Computed values

DD-PBE0 on HSE06 geometries predicts that the V_{Ge} defect in argutite (GeO2) (charge -1, spin 1/2, about Cs symmetry, nucleus: Ge with 6 O at 1.77 to 1.96 Å, 3.48 Å from the atom with the most spin, mean of 2 alike) (remark: the state is in doubt) has a ⁷³Ge quadrupolar coupling constant of 47.4 MHz and an atomic spin population (Voronoi partitioning) of 0.001 electrons.